With SG4, we obtain for Li on the Cu site in Al$_2$CuNi (No. 225) (site fraction 1/8) a density of electronic states g(E) within roughly 0.4 eV on either side of the Fermi level of 0.234 states/eV per atom.